Simulation summary

Task: estimate the PET-OMATPES, in a cluster expansion on structures that the potential relaxed and DFT didn't result for LiMgPdSn-type MnFeCoSi (pair: Fe Mn) (remark: not scaled to DFT).
Answer: ordering energy by a learned potential's cluster expansion, scaled to DFT 16 meV per atom